Crystal & Symmetry & System & Method & Remark & Result \\
\hline
Ga-Zn-O in the amorphous phase (Ga:Zn at. ratio 2:1) & - & Ga atom (with a share of the trapped electrons; neighbours O at 1.84, 1.95 and 2.07 Å; nearest metal Ga at 2.64 Å; 1.54 Å from the defect) at an O vacancy (charge 0; the missing O was bonded to 3 Ga; nearest metals Ga at 1.4 Å, Ga at 1.5 Å, Ga at 2.8 Å, Ga at 3.4 Å and Ga at 3.6 Å) & LAK on r2SCAN geometries & such values missed their lab check; a learned potential made the glass; includes a lasting rearrangement of the glass; the sign means little, as η is near 1 & ⁷¹Ga NMR quadrupolar coupling parameter C_Q 24.8 MHz; asymmetry parameter of the nuclear quadrupole interaction 0.94 \\
Cu & Fm-3m & ordered substitutional alloy with Zr occupying 1/16 of the Cu sites, charge-neutral Cu15Zr supercell (Fmmm) under uniaxial tensile stress along [110] & r2SCAN & - & transverse strain ε⊥ orthogonal to [001] and the load under an applied tensile strain of 7.5% 2.5 %; transverse strain ε⊥ orthogonal to [001] and the load under an applied tensile strain of 10% 5.6 % \\
h-BN & - & O-Si pair (ON–SiB), at the measured lattice, charge +1, spin 1/2, about Cs symmetry, nucleus: B with 3 N at 1.42 to 1.47 Å, 2.65 Å from the atom with the most spin, mean of 2 alike & HSE06 & in a test radical the isotropic part was over 25% off the all-electron value & A(¹¹B) principal value (smallest in magnitude) 0.13 MHz; principal ¹¹B hyperfine coupling constant with the second-largest absolute value -1.49 MHz; largest-magnitude principal value of the ¹¹B hyperfine tensor -2.66 MHz; core spin-polarisation contribution to the ¹¹B Fermi contact term -0.46 MHz \\
bare θ-TaN(0001), ending in Ta & - & C atom (in C4H12NSi; bonded to 3 H and Si, and to Ta of the surface) of reacted SiMe2(NMe2)2 (split into C4H12NSi (on Ta) and C2H6N (on Ta)), adsorbate coverage of 1.12 per nm² & RPBE ΔSCF on r2SCAN+rVV10 geometries & its lab check passed, but had no case like this; the surface is metastable, as it has a lower form; other products may be lower & C 1s core-level binding energy (CLBE, Fermi-level reference, aligned to one measured peak) 283.83 eV \\
antiferrodistortive SrTiO3 & - & Ag atom occupying a Ti lattice site (AgTi), charge -1, spin 1, about C1 symmetry, nucleus: Sr with 12 O at 2.60 to 2.98 Å, 3.37 Å from the atom with the most spin, mean of 4 alike & r2SCAN on HSE06 geometries & some of the distortion may be the host's own; the isotropic part lacks core polarization & isotropic ⁸⁷Sr hyperfine coupling constant 0.95 MHz; axial hyperfine constant b(⁸⁷Sr) (with A∥ = a + 2b) -0.02 MHz \\
amorphous Ga-Zn oxide (Ga:Zn = 1:1) & - & Ga atom (bonded to 4 O; 3.34 Å from the defect) at interstitial H (charge +1; as a hydroxyl; nearest metals Zn at 2.3 Å, Zn at 2.3 Å, Ga at 2.4 Å, Zn at 2.5 Å and Ga at 3.0 Å) & r2SCAN & not checked against measurements; a learned potential made the glass; without the cell's charged background, about 0.2 eV higher per unit of positive charge; with the core hole its sign may differ & initial-state contribution to the Ga 1s binding energy shift from the average over Ga atoms in the defect-free film -0.02 eV; Ga 1s BE shift (initial state only, same atom, defective minus pristine) 0.41 eV \\
Cl_O in amorphous In-Ga-Zn-O (In:Ga:Zn = 1:2:1) & - & - & r2SCAN & a learned potential made the glass; not checked against measurements; a lower hop is often missed; one hop doesn't show how mobile it is & SD of the lowest hop barrier over sites, Cl hopping at charge +1 0.30 eV \\
monoclinic Hf0.5Zr0.5O2, space group P21/c, anion-doped with nitrogen (3.12% of anion sites) and containing 1.56% compensating oxygen vacancies & - & in-plane lattice fixed to the polar phase's (111) plane at 0% biaxial strain, most stable orientation of this phase, one Hf16Zr16O61N2 special quasirandom structure & r2SCAN+rVV10 & not checked against measurements; the monoclinic phase is strongly distorted & shortest pseudocubic lattice parameter 5.081 Å; intermediate edge length of the pseudocubic cell 5.178 Å; longest pseudocubic lattice parameter 5.389 Å \\
shorted MIM capacitor with a wurtzite Al0.67Sc0.33N(0001) dielectric and Mo(110) electrodes & - & 8 cation planes thick, ordered alloy with zigzag chains of the rarer cation, bcc Mo strained to fit the film, abrupt single-domain model, with Nb in place of the metal of the electrode's first plane at its top interface, polarized toward the top interface & r2SCAN+rVV10 & not checked against measurements & internal electric field along the film normal (positive along the polarization) 1.8 MV/cm \\
O-adsorbed Ir(111) (θ = 11.8 O/nm², initially adsorbate-free surface) & - & removal of one surface atom as IrO2(g), A = 0.76 nm² per surface cell & RPBE//r2SCAN+rVV10 & not checked against measurements; a rebuilt layer, which a real surface needn't reach; an upper bound & E_removal (easiest site found, any ligands from the surface) 2.72 eV \\
bixbyite In2O3 & - & Zr-O pair (Zr_In–O_i), -1 charge state, on the indium site with 6 oxygen neighbors between 2.13 and 2.23 Å & r2SCAN & - & q_Bader(O) for one atom 3.3 Å from the defect center -1.31 e; O Bader charge averaged over 2 atoms located 3.4 Å from the center of the defect -1.28 e; q_Bader(In) for one atom 3.5 Å from the defect center 1.93 e; q_Bader(O) for one atom 3.6 Å from the defect center -1.29 e \\
one N2 molecule on a freestanding defect-free InSe single layer & - & - & transition-state theory on RPBE-D3(0) on r2SCAN+rVV10 geometries & not checked against measurements; bonds of the sheet break open; rough, by a factor of ten or more; no tunnelling & log10 of the number of permeation-barrier crossings per pore per second from feed gas at 1 bar and 25 °C -54.4; log10 of the number of permeation-barrier crossings per pore per second from feed gas at 1 bar and 400 °C -20.9 \\